{"formula": "Ge1 Ni16 P5", "sg": "P-1", "case": "(1 -3 0) slab, spin-restricted", "xc": "r²SCAN", "electron work function [eV]": 4.91}
{"formula": "YRu2", "sg": "P63/mmc", "case": "(10-10) surface", "xc": "r2SCAN+rVV10", "electron work function [eV]": 3.24}
{"formula": "Cu1 Ge1 Si2 Sr2", "sg": "Fmmm", "case": "(1 1 1) slab", "xc": "GGA-PBEsol", "electron work function [eV]": 3.18}
{"formula": "Ru2 Si1 W1", "sg": "P4/mmm", "case": "(1 0 2) slab", "xc": "r²SCAN", "electron work function [eV]": 5.03}
{"formula": "Hf3 Si4 Zr2", "sg": "P21/c", "case": "(1 0 0) slab", "xc": "r²SCAN", "electron work function [eV]": 4.92}
{"formula": "Bi3 Rh2", "sg": "P63/mmc", "case": "(10-10) slab", "xc": "r²SCAN", "electron work function [eV]": 4.12}
{"formula": "Re2Al", "sg": "I4/mmm", "case": "(107) surface", "xc": "r²SCAN", "electron work function [eV]": 4.27}
{"formula": "As2 Pb3", "sg": "R-3m", "case": "(0001) slab", "xc": "r2SCAN+rVV10", "electron work function [eV]": 3.48}